Simulation summary

Rb₂Mn₃Te₄ (space group #72) | r²SCAN+rVV10 | formation energy: -0.91 eV/atom
InTe (space group #160) | r²SCAN+rVV10 | formation energy: -0.44 eV/atom; vs experiment: InTe (I4/mcm): formation enthalpy = -17.2 kcal/mol (298 K)
Y₃N₂F₂ (space group #63) | r²SCAN+D4 | formation energy: -2.61 eV/atom
La₄In₃ (space group #148) | r2SCAN | formation energy: -0.56 eV/atom
Mg₄Pd₃Cu (space group #229) | r2SCAN | formation energy: -0.55 eV/atom
PbGeTeSe (space group Cm) | r²SCAN+rVV10 | formation energy: -0.34 eV/atom
C36 TaZn₂ | r2SCAN | formation energy: -0.16 eV/atom
Th5SnO12 (space group Pca21) | HSE06 | formation energy: -3.62 eV/atom